| formula | system | method | remark | net Co growth per cycle at 200 °C [atoms/nm²] | net Si growth per cycle at 200 °C [atoms/nm²] |
|---|---|---|---|---|---|
| Co(CO)3(NO)/Si2H6 thermal ALD of CoSi2 (Co(CO)3(NO) dosed first) on Si-terminated CoSi2(111) | doses: 10 Pa for 2 s then 100 Pa for 10 s, with 5 s purges | a mean-field microkinetic model on rev-vdW-DF2 (worse than guessing on published processes) | this model missed its lab check; the model has no sink for the precursor's carbon, so any that stays limits growth; saturation is unsure, as dense layers rebuild the surface; no growth of CoSi2, with solid Si3N4 favoured; that may be false, as this functional puts deposition too far uphill | 0.00 | 0.00 |